DFT results

Task: estimate the rev-vdW-DF2 result for the reaction Mo(CH3NCH2)(N(CH3)2)3* → Mo(N(CH3)2)3* + CH3NCH2* on Mo/Si-terminated tetragonal MoSi2(110).
Answer: d(Mo–N) at the transition state for the bond being cleaved 3.06 angstrom, modulus of the imaginary harmonic frequency of the transition structure on a rigid slab 37 cm⁻¹, Bader charge on the adsorbate in the transition state (net) -1.03 e and change in forward activation energy on including zero-point energy -0.06 eV